Computed values

MnP-type zirconium monotelluride by r2SCAN meta-GGA → bulk elastic modulus 91 GPa
MgZr4N5 (space group I4/m) by r2SCAN+rVV10 → heat of formation -1.90 eV atom⁻¹
KAgS (space group Pnma) by r2SCAN meta-GGA → bulk elastic modulus 16 GPa
hexagonal Be1 Ni3 Ti2 (space group P63/mmc, no. 194) by r2SCAN meta-GGA → crystal density 6.58 g cm⁻³, energy above the convex hull of competing phases 28 meV/atom, crystal binding energy relative to isolated atoms 4.93 eV atom⁻¹, DOS at the Fermi level 0.97 per eV per atom